[optB88-vdW] Rh2AgIn [P4/mmm]: ΔEf = 0.0 eV atom⁻¹